Relaxed structures from a DFT study of these cases:
- an S vacancy with added F near the interface of h-BN on monolayer MoS2
- an S vacancy near the interface of h-BN on monolayer MoS2

They can include metastable forms and reference structures, such as a clean host or a free molecule. Learned potentials proposed many of the starting structures, and made any amorphous part.

A periodic cell (B126Mo26N126S51, charge -1, net moment 1 μB), relaxed in r2SCAN+rVV10:
329
Lattice="11.4384 0 0 0 19.8119 0 0 0 16.3476" pbc="T T T"
S 10.116 1.378 1.43
S 1.784 0.623 1.458
S 7.018 2.163 1.454
S 3.96 2.926 1.5
S 0.855 3.679 1.492
S 9.256 4.432 1.496
S 6.15 5.217 1.516
S 3.062 5.968 1.536
S 11.431 6.724 1.55
S 8.359 7.483 1.55
S 0.436 15.111 1.546
S 8.8 15.871 1.537
S 5.722 16.636 1.535
S 2.642 17.395 1.529
S 11.002 18.153 1.484
S 7.918 18.918 1.48
S 4.845 19.681 1.509
S 5.267 8.252 1.554
S 2.188 9.013 1.562
S 10.552 9.771 1.566
S 7.473 10.528 1.566
S 4.389 11.296 1.566
S 1.31 12.062 1.567
S 9.673 12.818 1.562
S 6.595 13.58 1.559
S 3.514 14.348 1.558
Mo 0.02 0.172 2.97
Mo 8.364 0.938 2.967
Mo 5.286 1.654 3.049
Mo 2.187 2.4 3.037
Mo 10.538 3.088 3.015
Mo 7.483 3.917 3.04
Mo 4.393 4.689 3.071
Mo 1.302 5.434 3.087
Mo 9.677 6.19 3.093
Mo 6.593 6.972 3.095
Mo 3.507 7.731 3.107
Mo 0.431 8.493 3.116
Mo 8.792 9.252 3.117
Mo 5.709 10.021 3.117
Mo 2.63 10.789 3.121
Mo 10.99 11.551 3.12
Mo 7.913 12.312 3.117
Mo 4.834 13.079 3.116
Mo 1.751 13.85 3.113
Mo 10.115 14.612 3.103
Mo 7.041 15.374 3.098
Mo 3.962 16.139 3.096
Mo 0.875 16.91 3.076
Mo 9.246 17.681 3.058
Mo 6.17 18.432 3.065
Mo 3.078 19.188 3.061
S 1.703 0.661 4.598
S 7.096 2.148 4.593
S 3.951 2.902 4.605
S 0.824 3.588 4.603
S 9.245 4.33 4.606
S 6.164 5.172 4.62
S 3.068 5.931 4.644
S 8.806 15.916 4.637
S 5.733 16.67 4.643
S 2.632 17.428 4.633
S 10.989 18.268 4.588
S 7.973 19.014 4.582
S 4.842 19.703 4.615
S 11.43 6.693 4.656
S 8.354 7.453 4.657
S 5.271 8.23 4.661
S 2.193 8.999 4.669
S 10.551 9.765 4.672
S 7.473 10.526 4.671
S 4.392 11.297 4.673
S 1.31 12.069 4.672
S 9.674 12.835 4.667
S 6.6 13.599 4.665
S 3.515 14.368 4.663
S 0.43 15.147 4.654
B 4.902 0.115 7.919
N 8.715 0.116 7.916
B 2.45 0.588 7.924
N 6.264 0.587 7.915
B 0 1.059 7.927
N 3.812 1.059 7.92
N 1.361 1.532 7.948
B 8.987 1.531 7.932
B 6.537 2.002 7.927
N 10.349 2.003 7.938
B 4.084 2.474 7.928
N 5.447 2.946 7.93
B 5.72 4.36 7.945
N 4.629 5.304 7.946
B 4.902 6.719 7.948
B 10.621 16.625 7.923
N 0.545 17.096 7.924
B 8.169 17.096 7.946
N 9.531 17.568 7.912
N 7.08 18.039 7.944
B 0.817 18.512 7.914
N 2.179 18.983 7.925
B 9.804 18.984 7.906
B 7.353 19.455 7.917
N 11.166 19.456 7.911
N 7.899 2.474 7.958
B 1.633 2.946 7.972
N 2.995 3.418 7.96
B 10.621 3.417 7.994
N 0.544 3.889 8.017
B 8.171 3.888 7.986
N 9.532 4.36 8.028
B 3.267 4.832 7.964
N 7.081 4.832 7.978
B 0.816 5.303 8.024
N 2.177 5.776 7.999
B 9.804 5.774 8.035
B 7.353 6.246 7.983
N 11.165 6.246 8.047
N 8.715 6.718 8.02
B 2.449 7.19 7.981
N 6.264 7.19 7.957
N 3.811 7.663 7.956
B 11.437 7.661 8.016
N 1.36 8.134 7.997
B 8.986 8.133 8.001
B 6.536 8.606 7.97
N 10.348 8.605 8.005
B 4.085 9.078 7.974
N 7.897 9.077 7.985
B 1.633 9.549 7.988
N 5.447 9.55 7.982
N 2.995 10.022 7.995
B 10.62 10.02 7.986
N 0.544 10.492 7.987
B 8.169 10.493 7.995
B 5.718 10.966 8.023
N 9.531 10.965 7.986
B 3.268 11.437 8.03
N 7.08 11.437 8.027
B 0.817 11.908 7.996
N 2.179 12.38 8.033
B 9.803 12.38 7.987
B 7.352 12.853 8.039
N 11.166 12.851 7.984
N 8.713 13.323 8.009
B 2.452 13.795 8.04
B 0 14.266 7.975
N 1.362 14.737 8.001
B 8.986 14.739 7.983
B 6.535 15.21 8.041
N 10.348 15.209 7.953
B 4.085 15.681 8.043
N 7.896 15.681 7.996
B 1.634 16.153 7.972
N 5.446 16.153 8.04
N 2.996 16.624 7.999
B 5.718 17.567 7.975
B 3.268 18.039 7.954
N 4.629 18.511 7.951
N 4.63 11.909 8.061
B 4.902 13.324 8.078
N 6.263 13.796 8.078
N 3.812 14.266 8.08
N 4.901 0.111 11.22
B 8.713 0.111 11.211
N 2.45 0.583 11.215
B 6.262 0.583 11.216
B 3.811 1.054 11.218
N 11.437 1.054 11.206
B 1.36 1.526 11.212
N 8.986 1.526 11.206
N 6.534 1.998 11.216
B 10.347 1.998 11.209
N 4.083 2.47 11.221
B 7.896 2.47 11.214
N 1.633 2.941 11.218
B 5.445 2.941 11.223
B 2.994 3.413 11.226
N 10.62 3.413 11.216
B 0.543 3.885 11.224
N 8.168 3.885 11.224
N 5.717 4.356 11.235
B 9.53 4.356 11.228
N 3.267 4.828 11.24
B 7.079 4.828 11.238
N 0.816 5.3 11.24
B 4.628 5.3 11.245
B 2.177 5.771 11.248
N 9.803 5.772 11.245
N 1.632 16.149 11.248
B 2.994 16.621 11.245
N 10.62 16.621 11.241
B 0.543 17.093 11.236
N 8.169 17.093 11.237
N 5.718 17.565 11.236
B 9.53 17.565 11.23
N 3.267 18.036 11.231
B 7.079 18.037 11.229
N 0.815 18.508 11.222
B 4.628 18.508 11.229
B 2.177 18.98 11.222
N 9.803 18.98 11.215
N 7.352 19.451 11.217
B 11.164 19.451 11.213
N 7.351 6.243 11.254
B 11.165 6.243 11.251
N 4.901 6.715 11.26
B 8.713 6.715 11.257
N 2.45 7.187 11.264
B 6.262 7.187 11.264
B 3.811 7.658 11.269
N 11.437 7.659 11.267
B 1.36 8.13 11.271
N 8.986 8.13 11.272
N 6.535 8.602 11.276
B 10.348 8.602 11.274
N 4.084 9.074 11.279
B 7.897 9.073 11.278
N 1.633 9.546 11.281
B 5.445 9.545 11.281
B 2.994 10.017 11.282
N 10.62 10.017 11.282
B 0.543 10.489 11.283
N 8.169 10.489 11.283
N 5.718 10.96 11.284
B 9.531 10.961 11.283
N 3.266 11.432 11.284
B 7.08 11.432 11.283
N 0.815 11.904 11.282
B 4.628 11.904 11.282
B 2.177 12.376 11.28
N 9.803 12.376 11.28
N 7.352 12.847 11.278
B 11.164 12.848 11.277
N 4.901 13.319 11.276
B 8.713 13.319 11.274
N 2.449 13.791 11.272
B 6.262 13.791 11.272
B 3.811 14.263 11.268
N 11.437 14.263 11.266
B 1.36 14.734 11.262
N 8.986 14.734 11.262
N 6.535 15.206 11.26
B 10.347 15.206 11.257
N 4.083 15.678 11.256
B 7.896 15.678 11.253
B 5.445 16.15 11.251
N 10.346 1.994 14.418
B 10.617 3.409 14.412
N 0.54 3.881 14.418
N 9.528 4.352 14.417
B 4.898 0.106 14.52
N 8.712 0.107 14.495
B 2.446 0.579 14.505
N 6.26 0.578 14.513
N 3.808 1.05 14.517
B 11.434 1.051 14.464
N 1.357 1.523 14.464
B 8.985 1.522 14.458
B 6.534 1.993 14.502
B 4.081 2.465 14.515
N 7.895 2.465 14.458
B 1.629 2.938 14.458
N 5.443 2.937 14.515
N 2.991 3.409 14.491
B 8.168 3.88 14.458
B 5.716 4.351 14.527
B 3.263 4.823 14.519
N 7.078 4.822 14.501
B 0.812 5.295 14.462
N 2.173 5.767 14.507
B 9.8 5.766 14.462
B 7.35 6.237 14.532
N 11.161 6.238 14.468
N 8.711 6.709 14.508
B 11.434 7.652 14.531
B 5.715 10.957 14.547
B 3.265 11.428 14.541
N 7.077 11.429 14.544
N 4.627 11.9 14.51
N 2.176 12.371 14.534
B 7.348 12.844 14.523
B 4.898 13.315 14.479
N 8.71 13.315 14.546
B 2.448 13.786 14.509
N 6.26 13.786 14.475
N 3.809 14.257 14.465
N 1.359 14.729 14.527
B 8.982 14.731 14.544
B 6.532 15.201 14.481
B 4.081 15.672 14.471
N 7.893 15.673 14.511
B 1.631 16.145 14.523
N 5.442 16.144 14.463
N 2.992 16.615 14.491
N 0.541 17.088 14.544
B 8.165 17.089 14.524
B 5.715 17.559 14.493
N 9.527 17.56 14.543
B 3.264 18.031 14.508
N 7.076 18.031 14.506
B 0.813 18.504 14.527
N 4.625 18.502 14.504
N 2.175 18.975 14.516
B 9.8 18.976 14.52
B 7.35 19.447 14.511
N 11.162 19.448 14.507
N 4.625 5.294 14.55
B 4.898 6.709 14.578
B 2.446 7.181 14.555
N 6.261 7.181 14.578
N 3.808 7.653 14.588
N 1.357 8.124 14.558
B 8.983 8.124 14.552
B 6.533 8.597 14.585
N 10.345 8.596 14.556
B 4.081 9.069 14.586
N 7.894 9.068 14.578
B 1.63 9.54 14.579
N 5.443 9.541 14.582
N 2.992 10.013 14.574
B 10.617 10.011 14.585
N 0.541 10.484 14.585
B 8.166 10.484 14.576
N 9.528 10.956 14.586
B 0.814 11.899 14.572
B 9.8 12.372 14.577
N 11.163 12.843 14.576
B 11.435 14.258 14.561
N 10.345 15.201 14.562
B 10.617 16.617 14.556

A periodic cell (B126Mo26N126S51), relaxed in r2SCAN+rVV10:
329
Lattice="11.4384 0 0 0 19.8119 0 0 0 16.3476" pbc="T T T"
S 10.121 1.284 1.435
S 1.748 0.507 1.483
S 7.047 2.026 1.478
S 3.965 2.804 1.507
S 0.865 3.576 1.484
S 9.265 4.33 1.484
S 6.162 5.098 1.515
S 3.078 5.859 1.528
S 0.006 6.624 1.537
S 8.369 7.381 1.538
S 5.282 8.145 1.543
S 2.204 8.91 1.55
S 9.684 12.72 1.549
S 6.604 13.48 1.548
S 0.445 15.015 1.542
S 8.804 15.771 1.528
S 5.723 16.538 1.536
S 2.643 17.293 1.534
S 11.017 18.071 1.489
S 7.914 18.838 1.486
S 4.836 19.574 1.52
S 10.565 9.671 1.552
S 7.485 10.428 1.552
S 4.403 11.193 1.554
S 1.323 11.962 1.555
S 3.523 14.248 1.551
Mo 11.401 0.061 3.006
Mo 8.415 0.798 3.003
Mo 2.177 2.29 3.04
Mo 10.549 3.006 3.002
Mo 7.504 3.8 3.039
Mo 9.25 17.585 3.05
Mo 5.291 1.535 3.063
Mo 4.402 4.577 3.07
Mo 1.314 5.332 3.079
Mo 9.689 6.09 3.083
Mo 6.607 6.863 3.087
Mo 3.522 7.626 3.096
Mo 0.445 8.393 3.103
Mo 8.805 9.152 3.104
Mo 5.723 9.918 3.105
Mo 2.644 10.686 3.109
Mo 11.002 11.451 3.108
Mo 7.924 12.212 3.104
Mo 4.844 12.977 3.107
Mo 1.761 13.748 3.106
Mo 10.124 14.512 3.094
Mo 7.046 15.274 3.092
Mo 3.965 16.036 3.098
Mo 0.878 16.809 3.085
Mo 6.17 18.329 3.077
Mo 3.068 19.078 3.076
S 1.682 0.551 4.597
S 7.115 2.029 4.59
S 3.95 2.793 4.609
S 0.828 3.498 4.596
S 9.261 4.238 4.597
S 6.177 5.061 4.615
S 3.08 5.83 4.637
S 0.004 6.598 4.646
S 8.366 7.354 4.647
S 5.286 8.126 4.65
S 8.812 15.812 4.63
S 5.737 16.558 4.645
S 2.634 17.315 4.644
S 10.973 18.147 4.604
S 7.981 18.884 4.6
S 4.837 19.593 4.63
S 2.207 8.898 4.658
S 10.564 9.665 4.66
S 7.486 10.426 4.659
S 4.406 11.192 4.662
S 1.322 11.964 4.662
S 9.684 12.732 4.656
S 6.61 13.494 4.655
S 3.523 14.258 4.659
S 0.435 15.037 4.651
B 4.899 0.146 7.926
N 8.712 0.148 7.902
B 2.448 0.619 7.92
N 6.261 0.619 7.913
N 3.81 1.091 7.916
B 11.436 1.091 7.911
N 1.359 1.564 7.929
B 8.985 1.563 7.92
B 6.534 2.034 7.924
N 10.347 2.035 7.92
B 4.082 2.507 7.923
N 7.896 2.506 7.945
N 5.444 2.978 7.923
N 2.992 3.45 7.946
B 5.717 4.393 7.943
N 4.627 5.336 7.939
B 4.899 6.751 7.944
N 3.809 7.695 7.944
N 10.346 15.241 7.949
B 10.618 16.656 7.922
N 0.542 17.128 7.923
B 8.166 17.128 7.945
N 9.528 17.6 7.904
N 7.077 18.072 7.945
B 0.814 18.544 7.911
N 2.176 19.015 7.922
B 9.801 19.016 7.896
B 7.35 19.487 7.917
N 11.164 19.488 7.894
B 1.63 2.979 7.957
B 10.618 3.45 7.981
N 0.541 3.921 7.998
B 8.168 3.921 7.981
N 9.53 4.392 8.016
B 3.264 4.865 7.956
N 7.079 4.864 7.976
B 0.813 5.336 8.015
N 2.174 5.808 7.989
B 9.801 5.807 8.034
B 7.351 6.279 7.985
N 11.162 6.279 8.043
N 8.712 6.75 8.022
B 2.447 7.223 7.975
N 6.261 7.222 7.955
B 11.435 7.694 8.017
N 1.357 8.166 7.991
B 8.984 8.165 8.003
B 6.533 8.638 7.963
N 10.345 8.637 8.006
B 4.082 9.111 7.958
N 7.895 9.109 7.978
B 1.631 9.581 7.98
N 5.444 9.582 7.961
N 2.993 10.054 7.976
B 10.618 10.052 7.982
N 0.542 10.525 7.979
B 8.167 10.525 7.982
B 5.716 10.998 8.001
N 9.528 10.997 7.975
B 3.266 11.469 8.011
N 7.078 11.47 8.003
B 0.815 11.94 7.987
N 4.627 11.941 8.036
N 2.176 12.412 8.019
B 9.801 12.412 7.976
B 7.349 12.885 8.021
N 11.163 12.883 7.975
N 8.711 13.356 7.993
B 2.449 13.827 8.035
B 11.436 14.298 7.973
N 1.36 14.77 8.001
B 8.983 14.77 7.977
B 6.532 15.242 8.037
B 4.082 15.713 8.05
N 7.893 15.714 7.99
B 1.632 16.184 7.979
N 5.443 16.186 8.044
N 2.993 16.656 8.01
B 5.715 17.599 7.986
B 3.265 18.071 7.965
N 4.626 18.543 7.963
B 4.899 13.356 8.064
N 6.26 13.828 8.061
N 3.81 14.299 8.074
N 4.899 0.143 11.221
B 8.711 0.143 11.212
N 2.448 0.614 11.216
B 6.26 0.615 11.217
B 3.809 1.086 11.219
N 11.435 1.086 11.207
B 1.358 1.558 11.212
N 8.984 1.558 11.207
N 6.532 2.03 11.216
B 10.345 2.03 11.209
N 4.082 2.501 11.221
B 7.894 2.501 11.214
N 1.631 2.973 11.217
B 5.443 2.973 11.223
B 2.992 3.445 11.224
N 10.618 3.445 11.214
B 0.541 3.916 11.222
N 8.166 3.916 11.222
N 5.715 4.388 11.232
B 9.528 4.388 11.225
N 3.265 4.86 11.237
B 7.077 4.86 11.234
N 0.814 5.332 11.236
B 4.626 5.332 11.242
B 2.175 5.803 11.244
N 9.801 5.803 11.24
N 7.35 6.275 11.249
B 11.163 6.275 11.245
N 1.63 16.181 11.248
B 5.443 16.181 11.25
B 2.992 16.653 11.245
N 10.618 16.653 11.24
B 0.541 17.124 11.236
N 8.167 17.125 11.236
N 5.716 17.596 11.237
B 9.528 17.596 11.23
N 3.265 18.068 11.233
B 7.077 18.068 11.23
N 0.814 18.54 11.223
B 4.626 18.54 11.23
B 2.175 19.011 11.223
N 9.801 19.011 11.216
N 7.35 19.483 11.218
B 11.163 19.483 11.214
N 4.899 6.747 11.256
B 8.711 6.747 11.251
N 2.448 7.218 11.259
B 6.26 7.218 11.259
B 3.809 7.69 11.263
N 11.435 7.69 11.261
B 1.358 8.162 11.265
N 8.984 8.162 11.265
N 6.533 8.633 11.27
B 10.346 8.634 11.268
N 4.082 9.105 11.273
B 7.894 9.105 11.271
N 1.631 9.577 11.275
B 5.443 9.577 11.275
B 2.992 10.049 11.276
N 10.618 10.049 11.276
B 0.541 10.521 11.276
N 8.167 10.52 11.277
N 5.716 10.992 11.278
B 9.529 10.992 11.276
N 3.265 11.464 11.278
B 7.078 11.464 11.277
N 0.813 11.936 11.277
B 4.626 11.936 11.277
B 2.175 12.407 11.275
N 9.801 12.407 11.274
N 7.35 12.879 11.273
B 11.162 12.879 11.272
N 4.899 13.351 11.272
B 8.711 13.351 11.269
N 2.447 13.822 11.269
B 6.26 13.822 11.268
B 3.809 14.294 11.265
N 11.435 14.294 11.263
B 1.358 14.766 11.26
N 8.984 14.766 11.259
N 6.533 15.238 11.257
B 10.345 15.238 11.254
N 4.082 15.71 11.255
B 7.894 15.709 11.251
N 10.345 2.026 14.443
B 10.617 3.441 14.423
N 0.54 3.913 14.43
N 9.528 4.384 14.418
B 9.8 5.799 14.449
B 4.897 0.138 14.519
N 8.711 0.139 14.512
B 2.446 0.611 14.513
N 6.26 0.61 14.519
N 3.808 1.082 14.525
B 11.434 1.083 14.484
N 1.357 1.555 14.486
B 8.984 1.554 14.473
B 6.533 2.026 14.507
B 4.08 2.498 14.522
N 7.895 2.497 14.47
B 1.629 2.97 14.471
N 5.443 2.969 14.523
N 2.99 3.441 14.504
B 8.167 3.912 14.457
B 5.716 4.384 14.524
B 3.263 4.856 14.52
N 7.078 4.855 14.495
B 0.812 5.328 14.458
N 4.625 5.327 14.549
N 2.173 5.799 14.505
B 7.35 6.27 14.518
N 11.161 6.271 14.456
N 8.711 6.741 14.491
B 2.446 7.213 14.548
B 11.433 7.685 14.514
N 1.356 8.157 14.548
B 8.983 8.156 14.534
N 10.344 8.628 14.539
B 3.265 11.46 14.546
N 4.626 11.932 14.521
N 2.176 12.403 14.536
B 7.348 12.876 14.527
B 4.898 13.347 14.483
N 8.71 13.347 14.549
B 2.448 13.818 14.505
N 6.259 13.819 14.48
N 3.809 14.289 14.464
N 1.359 14.761 14.522
B 8.982 14.762 14.541
B 6.531 15.233 14.478
B 4.081 15.704 14.464
N 7.892 15.705 14.51
B 1.631 16.176 14.516
N 5.442 16.176 14.459
N 2.992 16.647 14.484
N 0.541 17.12 14.544
B 8.165 17.12 14.523
B 5.714 17.591 14.487
B 3.264 18.062 14.502
N 7.076 18.063 14.509
B 0.813 18.535 14.532
N 4.625 18.534 14.5
N 2.175 19.007 14.52
B 9.8 19.008 14.531
B 7.349 19.479 14.515
N 11.162 19.48 14.526
B 4.898 6.742 14.572
N 6.26 7.213 14.569
N 3.808 7.685 14.587
B 6.532 8.629 14.579
B 4.081 9.101 14.588
N 7.894 9.1 14.57
B 1.63 9.572 14.572
N 5.443 9.573 14.589
N 2.992 10.045 14.579
B 10.617 10.043 14.572
N 0.541 10.516 14.579
B 8.166 10.516 14.572
B 5.715 10.989 14.555
N 9.527 10.988 14.582
N 7.077 11.461 14.553
B 0.814 11.931 14.567
B 9.8 12.404 14.573
N 11.162 12.875 14.572
B 11.435 14.29 14.554
N 10.345 15.233 14.559
B 10.617 16.648 14.553
N 9.527 17.592 14.55

A periodic cell (B126Mo26N126S51), relaxed in r2SCAN+rVV10:
329
Lattice="11.4384 0 0 0 19.8119 0 0 0 16.3476" pbc="T T T"
S 10.2 1.091 1.44
S 1.826 0.315 1.489
S 7.127 1.831 1.483
S 4.043 2.611 1.511
S 0.943 3.382 1.488
S 9.345 4.134 1.489
S 6.24 4.903 1.518
S 3.156 5.665 1.532
S 0.085 6.43 1.54
S 8.447 7.188 1.542
S 5.36 7.952 1.546
S 0.523 14.821 1.547
S 8.882 15.577 1.533
S 5.802 16.344 1.541
S 2.721 17.1 1.54
S 11.095 17.879 1.495
S 7.993 18.645 1.492
S 4.915 19.381 1.525
S 2.283 8.717 1.553
S 10.644 9.479 1.556
S 7.563 10.236 1.556
S 4.482 11.001 1.558
S 1.403 11.768 1.559
S 9.763 12.527 1.554
S 6.682 13.287 1.553
S 3.602 14.053 1.556
Mo 8.494 0.605 3.009
Mo 2.256 2.098 3.045
Mo 10.628 2.811 3.007
Mo 7.583 3.606 3.043
Mo 0.04 19.681 3.011
Mo 5.371 1.342 3.067
Mo 4.48 4.383 3.073
Mo 1.392 5.139 3.082
Mo 9.768 5.896 3.086
Mo 6.685 6.67 3.09
Mo 3.6 7.433 3.099
Mo 0.524 8.2 3.106
Mo 8.883 8.959 3.108
Mo 5.802 9.725 3.109
Mo 2.723 10.493 3.112
Mo 11.081 11.258 3.112
Mo 8.003 12.019 3.109
Mo 4.923 12.783 3.112
Mo 1.839 13.554 3.111
Mo 10.201 14.319 3.099
Mo 7.125 15.08 3.097
Mo 4.044 15.841 3.104
Mo 0.956 16.616 3.09
Mo 9.328 17.391 3.055
Mo 6.249 18.135 3.083
Mo 3.147 18.885 3.081
S 1.761 0.36 4.603
S 7.194 1.836 4.596
S 4.028 2.601 4.613
S 0.907 3.306 4.601
S 9.34 4.044 4.602
S 6.255 4.867 4.618
S 3.157 5.636 4.64
S 0.083 6.403 4.649
S 8.89 15.618 4.635
S 2.713 17.122 4.65
S 11.051 17.955 4.609
S 8.06 18.691 4.606
S 4.916 19.401 4.636
S 8.445 7.161 4.65
S 5.363 7.934 4.653
S 2.286 8.704 4.661
S 10.643 9.472 4.663
S 7.564 10.234 4.663
S 4.484 10.998 4.666
S 1.402 11.77 4.666
S 9.762 12.539 4.66
S 6.688 13.3 4.66
S 3.602 14.063 4.664
S 0.513 14.843 4.656
S 5.816 16.364 4.651
B 4.874 0.204 7.942
N 8.687 0.205 7.892
B 2.424 0.677 7.925
N 6.236 0.677 7.921
N 3.785 1.148 7.925
B 11.411 1.149 7.898
N 1.335 1.621 7.915
B 8.96 1.621 7.91
B 6.509 2.092 7.929
N 10.322 2.093 7.906
B 4.058 2.564 7.924
N 7.871 2.565 7.942
B 1.606 3.037 7.939
N 5.42 3.036 7.931
N 2.968 3.508 7.934
B 10.594 16.714 7.934
N 0.518 17.186 7.947
B 8.142 17.186 7.945
N 9.504 17.658 7.906
N 7.052 18.13 7.95
B 0.79 18.601 7.924
N 2.152 19.073 7.943
B 9.777 19.073 7.89
B 7.325 19.545 7.919
N 11.139 19.545 7.886
B 10.594 3.508 7.967
N 0.517 3.98 7.977
B 8.144 3.979 7.987
B 5.693 4.451 7.957
N 9.505 4.451 8.015
B 3.24 4.923 7.952
N 7.054 4.922 7.997
B 0.788 5.395 8.006
N 4.603 5.394 7.951
N 2.15 5.866 7.982
B 9.777 5.865 8.046
B 7.327 6.337 8.015
N 11.138 6.337 8.049
B 4.875 6.809 7.96
B 2.423 7.281 7.975
N 6.237 7.28 7.985
N 3.785 7.753 7.95
B 11.41 7.752 8.029
N 1.333 8.224 7.995
B 8.96 8.223 8.032
B 6.509 8.695 7.981
N 10.321 8.695 8.03
B 4.058 9.168 7.955
N 7.871 9.167 8.002
B 1.606 9.639 7.98
N 5.42 9.64 7.96
N 2.968 10.112 7.965
B 10.593 10.11 7.996
N 0.517 10.583 7.984
B 8.142 10.582 7.987
B 5.692 11.056 7.984
N 9.504 11.054 7.98
B 3.241 11.527 7.997
N 7.053 11.527 7.986
B 0.79 11.998 7.989
N 4.603 11.999 8.011
N 2.152 12.471 8.014
B 9.777 12.47 7.973
B 7.325 12.942 8
N 11.139 12.941 7.978
B 4.875 13.414 8.046
N 8.687 13.414 7.978
B 2.425 13.885 8.041
N 6.236 13.886 8.039
B 11.412 14.357 7.984
N 1.335 14.828 8.021
B 8.959 14.829 7.971
B 6.508 15.301 8.03
N 10.322 15.299 7.957
N 7.869 15.772 7.984
B 1.608 16.243 8.007
N 2.968 16.715 8.042
B 5.691 17.658 8.001
B 3.241 18.129 7.994
N 4.602 18.601 7.989
N 8.688 6.808 8.053
N 3.786 14.357 8.074
B 4.058 15.772 8.065
N 5.419 16.244 8.053
N 4.874 0.202 11.226
B 8.687 0.202 11.217
N 2.423 0.674 11.221
B 6.236 0.674 11.223
B 3.785 1.145 11.224
N 11.41 1.145 11.212
B 1.334 1.617 11.217
N 8.959 1.617 11.213
N 6.508 2.089 11.221
B 10.321 2.089 11.214
N 4.057 2.561 11.226
B 7.87 2.561 11.219
N 1.606 3.032 11.222
B 5.419 3.032 11.228
B 2.968 3.504 11.229
N 10.593 3.504 11.22
B 0.516 3.976 11.227
N 8.142 3.976 11.227
N 5.691 4.447 11.237
B 9.504 4.447 11.229
N 3.24 4.919 11.241
B 7.053 4.919 11.239
N 0.789 5.391 11.24
B 4.601 5.391 11.246
B 2.151 5.863 11.247
N 9.776 5.863 11.243
B 11.138 6.334 11.248
N 1.606 16.24 11.249
B 2.968 16.712 11.247
N 10.593 16.712 11.241
B 0.516 17.184 11.238
N 8.142 17.184 11.239
N 5.691 17.656 11.24
B 9.504 17.655 11.232
N 3.24 18.127 11.236
B 7.053 18.127 11.233
N 0.789 18.599 11.226
B 4.602 18.599 11.234
B 2.151 19.071 11.227
N 9.776 19.071 11.22
N 7.325 19.542 11.223
B 11.138 19.542 11.218
N 7.325 6.334 11.252
N 4.874 6.806 11.259
B 8.687 6.806 11.254
N 2.423 7.278 11.261
B 6.236 7.278 11.261
B 3.784 7.749 11.265
N 11.41 7.75 11.262
B 1.333 8.221 11.266
N 8.959 8.221 11.266
N 6.508 8.693 11.271
B 10.321 8.693 11.268
N 4.057 9.165 11.274
B 7.87 9.165 11.272
N 1.606 9.636 11.275
B 5.419 9.636 11.275
B 2.967 10.108 11.276
N 10.593 10.108 11.275
B 0.516 10.58 11.276
N 8.142 10.58 11.277
N 5.691 11.051 11.278
B 9.504 11.051 11.276
N 3.24 11.523 11.278
B 7.053 11.523 11.277
N 0.789 11.995 11.276
B 4.602 11.995 11.277
B 2.151 12.467 11.275
N 9.776 12.467 11.274
N 7.325 12.938 11.273
B 11.138 12.938 11.272
N 4.874 13.41 11.272
B 8.687 13.41 11.269
N 2.423 13.882 11.269
B 6.236 13.882 11.268
B 3.785 14.353 11.266
N 11.41 14.353 11.263
B 1.333 14.825 11.26
N 8.959 14.825 11.259
N 6.508 15.297 11.259
B 10.321 15.297 11.254
N 4.057 15.769 11.256
B 7.87 15.768 11.252
B 5.419 16.24 11.252
B 10.592 3.502 14.447
N 9.503 4.445 14.425
B 9.775 5.86 14.44
B 4.872 0.197 14.51
N 8.685 0.199 14.528
B 2.421 0.67 14.514
N 6.234 0.67 14.519
N 3.783 1.141 14.524
B 11.409 1.143 14.506
N 1.332 1.614 14.509
B 8.959 1.615 14.495
B 6.508 2.086 14.512
N 10.32 2.087 14.475
B 4.056 2.557 14.531
N 7.869 2.558 14.483
B 1.604 3.03 14.498
N 5.418 3.029 14.526
N 2.966 3.501 14.525
N 0.515 3.974 14.458
B 8.142 3.973 14.459
B 5.691 4.444 14.52
B 3.238 4.916 14.533
N 7.053 4.915 14.481
B 0.787 5.388 14.473
N 4.601 5.387 14.546
N 2.148 5.859 14.518
B 7.325 6.33 14.494
N 11.136 6.331 14.454
N 8.686 6.802 14.464
N 6.236 7.273 14.547
B 11.408 7.745 14.504
N 1.331 8.217 14.548
B 8.958 8.217 14.509
N 10.319 8.689 14.518
N 4.601 11.993 14.55
N 2.151 12.464 14.544
B 4.873 13.407 14.505
B 2.423 13.878 14.503
N 6.234 13.879 14.506
N 3.784 14.35 14.469
B 11.41 14.35 14.545
N 1.334 14.821 14.504
B 6.506 15.294 14.492
B 4.056 15.765 14.455
N 7.868 15.766 14.522
B 1.606 16.236 14.49
N 5.417 16.237 14.457
N 2.967 16.708 14.457
B 10.593 16.708 14.542
N 0.516 17.179 14.518
B 8.14 17.18 14.527
B 5.689 17.651 14.479
N 9.502 17.652 14.55
B 3.239 18.122 14.477
N 7.05 18.123 14.509
B 0.788 18.595 14.517
N 4.6 18.594 14.48
N 2.15 19.066 14.501
B 9.775 19.067 14.539
B 7.323 19.539 14.52
N 11.137 19.539 14.532
B 4.873 6.802 14.563
B 2.421 7.274 14.553
N 3.783 7.745 14.588
B 6.508 8.688 14.567
B 4.056 9.161 14.597
N 7.869 9.16 14.551
B 1.604 9.632 14.575
N 5.418 9.633 14.596
N 2.966 10.105 14.594
B 10.592 10.104 14.56
N 0.515 10.576 14.576
B 8.141 10.576 14.571
B 5.69 11.049 14.575
N 9.503 11.048 14.578
B 3.239 11.521 14.564
N 7.052 11.52 14.573
B 0.789 11.992 14.567
B 9.775 12.463 14.578
B 7.323 12.936 14.55
N 11.138 12.935 14.57
N 8.685 13.407 14.566
B 8.958 14.822 14.55
N 10.32 15.294 14.553
